Calculated properties

B-doped Si₃Ge (P-4m2, 3.12% of Ge sites substituted, 3.8×10²⁰ cm⁻³), ordered alloy, periodic dopants in charge state q = 0, undoped lattice parameters from r2SCAN, w/o SOC by r2SCAN meta-GGA (remark: not checked against measurements) → Fermi velocity relative to that of the undoped band, corrected for supercell zone folding 0.99, retained spectral weight (unfolded band, Fermi surface) 99 %, relative B weight in the band's Fermi-surface states 1.0 %, replaced-atom character of the undoped band at the Fermi surface 1.1 %